First-principles data

crystal; symmetry; system; method; remark; net magnetic moment [μB per atom]; measured
CrTaN2; R-3m; -; LAK; -; 0.47; -
NiCu; P-6m2; -; DFT (PBE); -; 0.09; -
Fe3Co3Ga2C; P4mm; pressurized to 4.5 GPa; DFT (PBE); -; 0.81; -
Ta2Cr3NbC6; Pmmm; ε_[010] = -0.75%, uniaxial; DFT-LDA; -; 0.40; -
iron distannide; I4/mcm; AFM stacking of FM (001) layers; DFT (PBEsol); -; 0.00; -
Sr2CoSn2O7; P-421m; -; r2SCAN meta-GGA; -; 0.00; -
cobalt(II) chloride; -; two-dimensional crystal, +1% in-plane uniaxial strain perpendicular to the shortest lattice vector; r2SCAN meta-GGA; -; 1.00; -
ZrTiV2O8; C222; ε_[100] = -0.5%, uniaxial; r2SCAN meta-GGA; -; 0.17; -
HfVS3Se; -; two-dimensional crystal; DFT (PBEsol); -; 0.17; -
La3Mn5HfO14; P321; -; PBE+U; -; 0.87; -
MnFe2Pd4Ni5; Pmm2; -; DFT (PBEsol); -; 1.17; -
Mn2AgAl; P4/mmm; FM spin arrangement; DFT (PBE); -; 1.37; -
VSnS4; P3m1; biaxially strained by -0.75% in the (0001) plane; DFT-LDA; -; 0.17; -
rutile MnF2; P42/mnm; +3.6% biaxial strain in the (001) plane, other dimensions held; HSE03; not the ground state; 1.67; -
CdMnTe2; R3m; -; PBE+SOC; not the ground state; 1.25; -
La2NiAlO6; C2/m; -; DFT (PBE); -; 0.10; -
Fe2PtNi9; P4/mmm; -; r2SCAN meta-GGA; -; 1.08; -
ZrMnCu2; P4mm; -; DFT (PBEsol); -; 0.80; -
Ni; Fm-3m; spins ferromagnetic; DFT-LDA; -; 0.62; Ni (Fm-3m): saturation moment per atom 0.6 μB (bulk value)
Heusler MnPd2Ge; -; biaxially strained by +1.5% in the (001) plane; WC; -; 1.01; unstrained MnPd2Ge (Fm-3m): saturation moment per atom 0.8 μB
LiCoHfO4; Imma; -; r2SCAN meta-GGA; -; 0.00; -
Y2NiSiO6; P4/mmm; -; LAK; -; 0.19; -
HfCo3; R-3m; -; r2SCAN meta-GGA; -; 0.73; HfCo3 (C15, Fd-3m): saturation moment per atom 0.09 μB
MnZnTe2; P-3m1; -; DFT (PBEsol); not the ground state; 1.11; -
SbVSe4; P-6m2; biaxially strained by +2% in the (0001) plane; PBE+D3(BJ); -; 0.16; -
MnCoPtNi; Pmmm; biaxially strained by -2.25% in the (100) plane; DFT (PBEsol); doubtful; 1.07; -
rutile CrO2; P42/mnm; -; r2SCAN meta-GGA; -; 0.67; saturation moment per atom 0.67 μB (rutile, 0 K)
V3Pd12Ga; P-6m2; -; DFT (PBE); -; 0.08; -
VNbO4; Pmmm; +0.5% biaxial strain in the (001) plane; DFT (PBE); -; 0.28; -
Fe5Pd4Pt; P4/mmm; -; optB88-vdW; -; 1.62; -
CoAu2Cu; C2/m; biaxially strained by +1% in the (100) plane; DFT (PBEsol); -; 0.42; -
TiCl2; P-3m1; -; rVV10; -; 0.11; -